- interface between largely disordered Pt₃Zr and amorphous zirconia, with 2 interfacial O atoms per nm²: DFT-r2SCAN (remark: a learned potential made the glass) work function of the separated electrode 4.510 eV, W_sep (unrelaxed) 4.442 J/m^2
- ZrSi₂(010)/Si(001) interface with As substituted for Si, at a coverage of 1.69 × 10¹⁴ atoms cm⁻²: DFT-r2SCAN (remark: the contact is strongly strained; an idealized interface; this method failed its lab check) energy change on moving the impurity from bulk silicon to the interface -0.64 eV, interfacial segregation energy relative to bulk ZrSi₂ 0.20 eV, impurity energy in bulk ZrSi₂ relative to bulk silicon -0.84 eV
- Mo(110) on LaGaO3(120) (orthorhombic perovskite structure): r²SCAN+rVV10 (remark: the interface didn't stay intact) interfacial separation 1.27 Å
- Fm-3m Ir(111) on F-43m AlAs(111)A: r²SCAN+rVV10 minimum distance across the interface d_min 2.35 Å, interface dipole Δ 0.26 eV